Computed values

rock-salt PbSe (space group Fm-3m), Pd on Pb's site | DFT-HSE06 (remark: this charge state isn't settled) | nearest-neighbour Pd–Se distance, charge state 0 2.54 Å | Pd dopant offset from the lattice site at q = 0 0.01 Å | nearest-neighbour Pd–Se distance, charge state -2 2.53 Å | Pd dopant offset from the lattice site at q = -2 1.62 Å